Computed values

compound & functional & shortest interfacial C–Mo bond, adsorbate C to surface Mo [Å] & longest C-C bond length in the adsorbate [Å] \\
\hline
cyclo[CCHCHCHCHCH](ads) on Mo(110) & rev-vdW-DF2 & 2.19 & 1.53 \\